Computed values

| Formula | Space group | System | Functional | Result |
|---|---|---|---|---|
| diamond cubic Si | Fd-3m | B on Si's site next to interstitial Co, charge 0, C3v symmetry | HSE06 at r²SCAN's lattice | mean B–Si distance over 4 neighbors of the defect B atom in a 64-site cell with one k-point 2.144 angstrom |
| 4H-SiC | P6_3mc | Cl replacing C neighboring B replacing C, 4H polytype, -1 charge state, C1 symmetry | PBEsol at r²SCAN's lattice | mean B–Si distance (defect B to 4 Si neighbours) 1.898 angstrom |